PBEsol on HSE06 geometries run on 4H-SiC, complex of a Mg dopant on a Si site and a vanadium dopant on a Si site, 4H, Q = 0, total spin S = 1/2, one h and one k Si site, approximate C1 site symmetry finished: N↑ − N↓ summed over all C atoms = 0.89 electrons, N↑ − N↓ summed over all Mg atoms = 0.05 electrons, N↑ − N↓ summed over all Si atoms = 0.06 electrons, N↑ − N↓ summed over all V atoms = 0.00 electrons